Computed values

Task: estimate the DFT (PBEsol) result for B2 NiMn (strained +4.5% in shear between [001] and [110]).
Answer: average DOS within approximately ±0.2 eV of the Fermi level 0.767 states/eV per atom, spin polarisation of the electronic states near the Fermi level -64.81 %, largest local spin magnetic moment μ_spin 3.315 μ_B, energy relative to the unstrained structure 8.815 meV/atom and shear stress σ_s 5.365 GPa

Task: estimate the DFT (PBE) result for cubic SiSn in Fm-3m.
Answer: average DOS within approximately ±0.2 eV of the Fermi level 0.519 states/eV per atom and average electron speed at the Fermi level 12.93 10⁵ m/s

Task: estimate the DFT (PBE) result for C11b NbSi2 in I4/mmm.
Answer: average DOS within approximately ±0.2 eV of the Fermi level 0.314 states/eV per atom and average electron speed at the Fermi level 6.764 10⁵ m/s

Task: estimate the DFT (PBEsol) result for ZrTiSi4 in Amm2.
Answer: average DOS within approximately ±0.2 eV of the Fermi level 0.239 states/eV per atom

Task: estimate the DFT (PBEsol) result for tetragonal Ca2TiVO6 in P4/mmm (at the lattice parameters of Sr2TiVO6).
Answer: average DOS within approximately ±0.2 eV of the Fermi level 0.262 states/eV per atom, spin polarisation of the electronic states near the Fermi level 39.41 % and largest local spin magnetic moment μ_spin 0.428 μ_B

Task: estimate the r2SCAN meta-GGA result for cubic ZnTiO3 in Pm-3m (at a pressure of 8 GPa) (remark: doubtful).
Answer: average DOS within approximately ±0.2 eV of the Fermi level 0.025 states/eV per atom

Task: estimate the r2SCAN meta-GGA result for hexagonal ZnGeN2 in P-6m2 (at the lattice parameters of ZnSiN2).
Answer: average DOS within approximately ±0.2 eV of the Fermi level 0.255 states/eV per atom and average electron speed at the Fermi level 4.497 10⁵ m/s

In experiments on Fe3Al (Fm-3m), the ordered moment is 1.46 μB (D03, for Fe, Fe1 site).
Task: estimate the DFT (PBEsol) result for D03 Fe3Al.
Answer: average DOS within approximately ±0.2 eV of the Fermi level 0.913 states/eV per atom, average electron speed at the Fermi level 2.609 10⁵ m/s, spin polarisation of the electronic states near the Fermi level -49.79 % and largest local spin magnetic moment μ_spin 2.397 μ_B

Q: What does r2SCAN meta-GGA give for cubic BiTiO3 in Pm-3m?
A: The average DOS within approximately ±0.2 eV of the Fermi level is 0.472 states/eV per atom.

Task: estimate the DFT (PBE) result for orthorhombic TiMoSi4 in Amm2.
Answer: average DOS within approximately ±0.2 eV of the Fermi level 0.572 states/eV per atom

Q: What does DFT (PBEsol) give for B2 CoSi?
A: The average DOS within approximately ±0.2 eV of the Fermi level is 0.894 states/eV per atom, the spin polarisation of the electronic states near the Fermi level is -53.35 %, the largest local spin magnetic moment μ_spin is 0.473 μ_B and the E − E(P213) is 204.3 meV/atom.

Q: What does DFT-LDA give for 1T-PtSe2 in P-3m1 (on the lattice of PtS2) (remark: doubtful: it relaxed to a cell whose proportions differ from the given one's by over 8%)?
A: The average DOS within approximately ±0.2 eV of the Fermi level is 0.281 states/eV per atom and the average electron speed at the Fermi level is 5.335 10⁵ m/s.

Task: estimate the DFT (PBE) result for cubic MgPt in Pm-3m.
Answer: average DOS within approximately ±0.2 eV of the Fermi level 0.486 states/eV per atom and average electron speed at the Fermi level 6.824 10⁵ m/s

Q: What does r2SCAN meta-GGA give for tetragonal V2SiC in P4/mmm?
A: The average DOS within approximately ±0.2 eV of the Fermi level is 0.710 states/eV per atom, the average electron speed at the Fermi level is 3.914 10⁵ m/s, the Voigt–Reuss–Hill shear modulus is 98.72 GPa, the E_VRH is 253.9 GPa, the c11 is 343.1 GPa and the c12 is 173.8 GPa.

Q: What does DFT (PBEsol) give for cubic WSe3 in Pm-3m?
A: The average DOS within approximately ±0.2 eV of the Fermi level is 0.685 states/eV per atom, the average electron speed at the Fermi level is 5.985 10⁵ m/s, the Voigt–Reuss–Hill shear modulus is 31.59 GPa, the E_VRH is 84.21 GPa, the c11 is 188.7 GPa and the c12 is 31.54 GPa.

Task: estimate the TPSS result for WMoP2As2 in Cm (+2% uniaxial strain along [001], other dimensions held).
Answer: average DOS within approximately ±0.2 eV of the Fermi level 0.189 states/eV per atom